Simulation summary

Task: estimate the rev-vdW-DF2 on r2SCAN+rVV10 geometries result for the reaction Hf-O + H2 → Hf-H + H-O of one molecule with one Hf-O bond in amorphous Hf2Si2O5N2 (at one 2.21 Å bond picked for a low transition state, with the attacked Hf bonded to 6 O, and the leaving O to 3 Hf at angles of 99° and 137° to the bond) (remark: barely checked against measurements; a learned potential made the glass; other bonds change too; probably about 0.2 eV too low, to judge by coupled cluster on molecules; the search is unsure in glasses with a metal; the attacked bond doesn't fully break; a higher saddle may lie on the way).
Answer: transition-state energy relative to the gas-phase molecule and pristine glass 0.78 eV and barrier to reaction from the molecule's energetically most favourable state beside the bond 0.94 eV

Task: estimate the r2SCAN+rVV10 result for the etch step (*Si)GeCl3 + Cl(g) → *Si• + GeCl4(g) (Cl• breaking the last Ge-Si back bond, from the Ge side; once the site has reacted with 2 Cl2) on Si0.5Ge0.5(100)-(2×1), with one Cl on each dimer atom (at a site where one Ge atom starts bonded to Cl at 2.17, Cl at 2.18, Cl at 2.19, Si at 2.53 Å, 1.22 nm² cell) (remark: this method missed its lab check on barriers; a lower path may exist; includes the strain of a crowded layer; one random arrangement of the alloy; semilocal DFT tends to lower or remove radicals' barriers; without the halogen atom's spin-orbit coupling).
Answer: transition-state energy relative to the separated reactants 0.07 eV

Q: What does r2SCAN+rVV10 give for the reaction W-O + HCl → W-Cl + H-O of one molecule with one W-O bond in amorphous WO3 (lowest found in a search over such bonds) (remark: barely checked against measurements; a learned potential made the glass; its cells are open ones, with large voids; probably about 0.2 eV too low, to judge by coupled cluster on molecules; the search is unsure in glasses with a metal; the molecule may have easier ways to react; the attacked bond doesn't fully break)?
A: The transition-state energy relative to the gas-phase molecule and pristine glass is -0.22 eV.

Task: estimate the rev-vdW-DF2 on r2SCAN+rVV10 geometries result for the reaction Ge-Se + CH3OH → Ge-OCH3 + H-Se of one molecule with one Ge-Se bond in amorphous GeSe (lowest found in a search over such bonds) (remark: barely checked against measurements; a learned potential made the glass; probably about 0.2 eV too low, to judge by coupled cluster on molecules; a higher saddle may lie on the way).
Answer: transition-state energy relative to the gas-phase molecule and pristine glass 0.57 eV

Task: estimate the r2SCAN on r2SCAN+rVV10 geometries result for the reaction As-As + HF → As-F + H-As of one molecule with one As-As bond in amorphous As2Se3 (mean over 3 typical bonds) (remark: barely checked against measurements; a learned potential made the glass; probably about 0.2 eV too low, to judge by coupled cluster on molecules; at some sites a higher saddle may lie on the way).
Answer: transition-state energy relative to the gas-phase molecule and pristine glass 1.60 eV and barrier to reaction from the molecule's energetically most favourable state beside the bond 1.74 eV

Q: What does r2SCAN on r2SCAN+rVV10 geometries give for the reaction S-S + HCl → S-Cl + H-S of one molecule with one S-S bond in a-GeS2 (d(S–S) = 2.06 Å for a single typical bond, attacked S: 1 S, 1 Ge, leaving S: 1 S, 1 Ge, 94° to the bond) (remark: barely checked against measurements; a learned potential made the glass; probably about 0.2 eV too low, to judge by coupled cluster on molecules)?
A: The transition-state energy relative to the gas-phase molecule and pristine glass is 1.81 eV and the barrier to reaction from the molecule's energetically most favourable state beside the bond is 1.95 eV.

Task: estimate the HSE06-D3(BJ)//r2SCAN+rVV10 result for the reaction O-H* + Si2Cl6 → O-Si(SiCl3)Cl2* + HCl (first ligand exchange; SiCl3 = trichlorosilyl) on dried amorphous SiO2, with strained, exposed Si and 1.4 free OH per nm² (1.45 nm² supercell) (remark: r2SCAN+rVV10 missed its lab check on barriers; one patch of a glass that a learned potential made).
Answer: transition-state energy relative to the separated reactants 0.02 eV and activation barrier for the reverse reaction, starting from the adsorbed products 0.66 eV

Q: What does r2SCAN on r2SCAN+rVV10 geometries give for the reaction Al-O + H2 → Al-H + H-O of one molecule with one Al-O bond in a-Al3O3N (one site selected as typical, initial bond length 1.76 Å, attacked Al linked to 2 O and 2 N, leaving-group O to 3 Al at 93° and 137° to the bond being broken) (remark: barely checked against measurements; a learned potential made the glass; other bonds change too; probably about 0.2 eV too low, to judge by coupled cluster on molecules; the search is unsure in glasses with a metal; the attacked bond doesn't fully break)?
A: The transition-state energy relative to the gas-phase molecule and pristine glass is 2.42 eV and the barrier to reaction from the molecule's energetically most favourable state beside the bond is 1.71 eV.

Task: estimate the rev-vdW-DF2 on r2SCAN+rVV10 geometries result for the reaction Si-Si + H2S → Si-SH + H-Si of one molecule with one Si-Si bond in amorphous H12Si108 (a-Si:H, 10 at.% H) (one site selected for a low TS, d(Si–Si) = 2.35 Å, neighbors: 4 Si (attacked atom), 4 Si (leaving atom), angles to the bond at the leaving atom = 99°, 104°, 119°) (remark: barely checked against measurements; a learned potential made the glass; some cells of the glass have a lower form; probably about 0.2 eV too low, to judge by coupled cluster on molecules; the highest of 2 saddles).
Answer: transition-state energy relative to the gas-phase molecule and pristine glass 0.25 eV

Task: estimate the r2SCAN on r2SCAN+rVV10 geometries result for the reaction Si-N + CH3OH → Si-OCH3 + H-N of one molecule with one Si-N bond in amorphous SiBCN with 8 at.% H (Si28B24N54C8H10 model) (for one representative 1.79 Å Si–N bond, attacked Si coordinated by 4 N, leaving N by 3 Si, at 114° and 132° to the breaking bond) (remark: barely checked against measurements; the glass is a bond-switching model; other bonds change too; this glass's gap and easiest reactions may be those of defects; probably about 0.2 eV too low, to judge by coupled cluster on molecules; the attacked bond doesn't fully break).
Answer: transition-state energy relative to the gas-phase molecule and pristine glass 3.30 eV and barrier to reaction from the molecule's energetically most favourable state beside the bond 3.55 eV

Q: What does r2SCAN on r2SCAN+rVV10 geometries give for the reaction Ti-O + NH3 → Ti-NH2 + H-O of one molecule with one Ti-O bond in amorphous SrTiO3 (at one 1.92 Å bond picked as typical, with the attacked Ti bonded to 5 O, and the leaving O to 3 Ti and 2 Sr at angles of 84°, 92°, 102° and 114° to the bond) (remark: barely checked against measurements; a learned potential made the glass; other bonds change too; probably about 0.2 eV too low, to judge by coupled cluster on molecules; the search is unsure in glasses with a metal; the attacked bond doesn't fully break)?
A: The transition-state energy relative to the gas-phase molecule and pristine glass is 2.34 eV.

Q: What does PBE0-D3(BJ) on r2SCAN+rVV10 geometries give for the reaction Zn-O + H2 → Zn-H + H-O of one molecule with one Zn-O bond in a-Zn2SiO4 (at one typical 2.07 Å bond of the attacked ZnO5 unit, leaving-group O attached to 1 Si and 3 Zn, its other bonds at 96°, 117° and 121° to this one) (remark: barely checked against measurements; a learned potential made the glass; probably about 0.2 eV too low, to judge by coupled cluster on molecules; the search is unsure in glasses with a metal; reducing the cations instead may be far more favourable; a higher saddle may lie on the way)?
A: The transition-state energy relative to the gas-phase molecule and pristine glass is 1.74 eV and the barrier to reaction from the molecule's energetically most favourable state beside the bond is 0.99 eV.

Task: estimate the rev-vdW-DF2 on r2SCAN+rVV10 geometries result for the reaction Al-O + H2 → Al-H + H-O of one molecule with one Al-O bond in a-Zr2Al2O7 (at one 1.81 Å bond selected for low product energy, attacked Al coordinated by 5 O, leaving O by 2 Al and 1 Zr, its other bonds at 104° and 136° to the breaking bond) (remark: barely checked against measurements; a learned potential made the glass; probably about 0.2 eV too low, to judge by coupled cluster on molecules; the search is unsure in glasses with a metal; the attacked bond doesn't fully break).
Answer: transition-state energy relative to the gas-phase molecule and pristine glass 1.86 eV and barrier to reaction from the molecule's energetically most favourable state beside the bond 0.85 eV

Task: estimate the r2SCAN+rVV10 result for the reaction Si-O + CH3OH → Si-OCH3 + H-O of one molecule with one Si-O bond in amorphous SiOCN with 11 at.% H (Si40O40N18C10H14 model) (one bond selected for low ETS, r = 1.63 Å, CN(attacked Si) = 4 O, CN(leaving O) = 2 Si, θ(Si–O–Si) = 144°) (remark: barely checked against measurements; the glass is a bond-switching model; probably about 0.2 eV too low, to judge by coupled cluster on molecules).
Answer: transition-state energy relative to the gas-phase molecule and pristine glass 0.00 eV and barrier to reaction from the molecule's energetically most favourable state beside the bond 0.81 eV

Task: estimate the rev-vdW-DF2 on r2SCAN+rVV10 geometries result for the reaction Si-O + HF → Si-F + H-O of one molecule with one Si-O bond in a-La2Si2O7 (attack on Si with 4 O ligands, at one bond of length 1.61 Å selected for a low TS, leaving O attached to 1 Si and 2 La at 121° and 125° relative to the bond) (remark: barely checked against measurements; a learned potential made the glass; other bonds change too; probably about 0.2 eV too low, to judge by coupled cluster on molecules; the search is unsure in glasses with a metal; the attacked bond doesn't fully break).
Answer: transition-state energy relative to the gas-phase molecule and pristine glass -0.46 eV

Task: estimate the r2SCAN+rVV10 result for the reaction Te-O + NH3 → Te-NH2 + H-O of one molecule with one Te-O bond in amorphous TeO2 (at one 2.03 Å bond picked as typical, with the attacked Te bonded to 4 O, and the leaving O to 2 Te at an angle of 123° to the bond) (remark: barely checked against measurements; a learned potential made the glass; probably about 0.2 eV too low, to judge by coupled cluster on molecules; the attacked bond doesn't fully break).
Answer: transition-state energy relative to the gas-phase molecule and pristine glass 2.19 eV

Task: estimate the rev-vdW-DF2 on r2SCAN+rVV10 geometries result for the reaction Si-O + CH3OH → Si-OCH3 + H-O of one molecule with one Si-O bond in organosilicate glass (SiCOH) with CH2 as a quarter of its bridges (modelled as Si32C16O48H32) (at one 1.62 Å bond picked as typical, with the attacked Si bonded to 3 O and 1 C, and the leaving O to 2 Si at an angle of 133° to the bond) (remark: barely checked against measurements; the glass is a bond-switching model; probably about 0.2 eV too low, to judge by coupled cluster on molecules; the highest of 2 saddles).
Answer: transition-state energy relative to the gas-phase molecule and pristine glass 1.79 eV and barrier to reaction from the molecule's energetically most favourable state beside the bond 2.45 eV

Task: estimate the HSE06-D3(BJ)//r2SCAN+rVV10 result for the etch step (*N)(*O)2Si(NH2) + HF(g) + NH3(g) → (*N)(*O)SiF(NH2) + *OH + NH3(g) (HF breaking the Si-O back bond, with NH3 as the proton's relay) on amorphous Si2N2O with 1.7 NH2, 3.4 OH and 3.4 NH per nm² (at the Si that starts bonded to O at 1.63, O at 1.64, N at 1.71 and N at 1.72 Å, whose 1.63 Å bond breaks, 1.18 nm² cell) (remark: r2SCAN+rVV10 missed its lab check on barriers; a higher saddle may lie on the way; its edge-sharing tetrahedra may be unusually reactive; one patch of a glass that a learned potential made; one site of one small amorphous model; the saddle covers only a later part of the step; the surface is metastable, as it has a lower form).
Answer: transition-state energy relative to the separated reactants -0.43 eV

Q: What does PBE0-D3(BJ) on r2SCAN+rVV10 geometries give for the reaction Si-O + HBr → Si-Br + H-O of one molecule with one Si-O bond in amorphous SiO2 with one OH group to six Si (modelled as Si36O75H6) (at one 1.61 Å bond picked as typical, with the attacked Si bonded to 4 O, and the leaving O to 2 Si at an angle of 156° to the bond) (remark: barely checked against measurements; the glass is a bond-switching model; probably about 0.2 eV too low, to judge by coupled cluster on molecules)?
A: The transition-state energy relative to the gas-phase molecule and pristine glass is 2.00 eV and the barrier to reaction from the molecule's energetically most favourable state beside the bond is 2.07 eV.

Task: estimate the RPBE//r2SCAN+rVV10 result for the etch step (*N)SiF3 + HCl(g) → *NH + SiClF3(g) (HCl breaking the last Si-N back bond; once the site has reacted with 2 HF) on amorphous Si3N4 with 4.3 NH2 and 4.3 NH per nm² (at the Si that starts bonded to F at 1.58, F at 1.58, F at 1.58 and N at 1.67 Å, whose 1.67 Å bond breaks, 1.16 nm² cell) (remark: r2SCAN+rVV10 missed its lab check on barriers; a higher saddle may lie on the way; its edge-sharing tetrahedra may be unusually reactive; one patch of a glass that a learned potential made; one site of one small amorphous model; the surface is metastable, as it has a lower form).
Answer: transition-state energy relative to the separated reactants 0.87 eV and Ea,rev (from adsorbed products) 0.70 eV

Task: estimate the RPBE//r2SCAN+rVV10 result for the reaction NH3(g) → NH2* + H* (dissociative adsorption; NH2 goes to the In rest atom and H to the In adatom) at an adatom and the nearest rest atom (bare In and bare In) on clean InN(0001) with a 2×2 In-adatom reconstruction (1.30 nm² surface cell) (remark: r2SCAN+rVV10 missed its lab check on barriers; its electronic state is in doubt; the path was followed in a higher electronic state).
Answer: transition-state energy relative to the separated reactants 0.76 eV and reverse activation energy 1.55 eV

Task: estimate the PBE0-D3(BJ) on r2SCAN+rVV10 geometries result for the reaction Hf-O + H2S → Hf-SH + H-O of one molecule with one Hf-O bond in a-HfSiO4 (attack on the Hf of an HfO6 unit at one 2.09 Å bond chosen for a low saddle point, leaving O shared by 3 Hf at 97° and 151° to that bond) (remark: barely checked against measurements; a learned potential made the glass; other bonds change too; probably about 0.2 eV too low, to judge by coupled cluster on molecules; the search is unsure in glasses with a metal; the attacked bond doesn't fully break).
Answer: transition-state energy relative to the gas-phase molecule and pristine glass -0.27 eV and barrier to reaction from the molecule's energetically most favourable state beside the bond 0.84 eV

Q: What does r2SCAN+rVV10 give for the reaction Si-C + HCl → Si-Cl + H-C of one molecule with one Si-C bond in hydrogen-free a-SiOC containing 9 at.% carbon (Si42C10O64 cell) (for a single site chosen for its low-energy transition state, bond length 1.97 Å, the Si under attack bound to 2 O and 2 C and the departing C to 4 Si, Si–C–Si angles to the bond 84°, 104° and 129°) (remark: barely checked against measurements; the glass is a bond-switching model; probably about 0.2 eV too low, to judge by coupled cluster on molecules)?
A: The transition-state energy relative to the gas-phase molecule and pristine glass is 1.11 eV and the barrier to reaction from the molecule's energetically most favourable state beside the bond is 1.45 eV.

Q: What does PBE0-D3(BJ) on r2SCAN+rVV10 geometries give for the reaction Zr-O + NH3 → Zr-NH2 + H-O of one molecule with one Zr-O bond in a-ZrSiO4 (one bond selected for low ETS, r = 1.98 Å, CN(attacked Zr) = 6 O, CN(leaving O) = 2 Zr, θ(Zr–O–Zr) = 103°) (remark: barely checked against measurements; a learned potential made the glass; other bonds change too; probably about 0.2 eV too low, to judge by coupled cluster on molecules; the search is unsure in glasses with a metal; the attacked bond doesn't fully break)?
A: The transition-state energy relative to the gas-phase molecule and pristine glass is 0.05 eV and the barrier to reaction from the molecule's energetically most favourable state beside the bond is 1.28 eV.